Compound & Space group & System & Method & Remark & Result \\
\hline
monoclinic P21/c Hf₀.₇₅Zr₀.₂₅O₂ with 6.25% cation-site La doping and 1.56% of O sites vacant for charge compensation & - & σ = 0, single SQS configuration, Hf₂₃Zr₇La₂O₆₃ & HSE06 on r2SCAN+rVV10 geometries & not checked against measurements & offset of the highest occupied level from that of the polar Pca2_1 phase, aligned at the anions 0.00 eV; conduction band minimum relative to that of the polar Pca21 phase (aligned at the anions) -0.05 eV \\
silanol-terminated SiO₂(101) in the α-cristobalite structure, α_OH = 4.9 OH/nm² (single silanols only) & - & reaction O-Sb(NMe2)2* + H2O → O-Sb(NMe2)(OH)* + HNMe2 (co-reactant's ligand exchange; following O-H* + Sb(NMe2)3 → O-Sb(NMe2)2* + HNMe2; the grafted Sb is bonded to one O of the surface), 1.63 nm² surface cell & RPBE//r2SCAN+rVV10 & r2SCAN+rVV10 missed its lab check on barriers; a higher saddle may lie on the way; the saddle covers only a later part of the step & surface reaction barrier from the adsorbed reactant, E_act 0.68 eV; transition-state energy relative to the separated reactants 0.41 eV \\
adsorbed palladium cluster of 6 atoms on single-layer MoSe₂ & - & most stable configuration found, no reaction with the surface & HSE06+D3(BJ)//r2SCAN+rVV10 & the same calculation in r2SCAN+rVV10 missed its lab check & cluster binding energy per atom vs. separated adatoms on the surface (positive = bound) 0.23 eV; binding energy per atom relative to free atoms (positive = bound) 2.44 eV; E_4 + E_2 − E_N (adsorbed clusters, N the total number of atoms) 0.72 eV \\
ScAl & Pm-3m & - & r²SCAN & not checked against measurements & bulk ballistic conductance per unit area along [001] at 300 K 0.379 ×10¹⁵ S/m² \\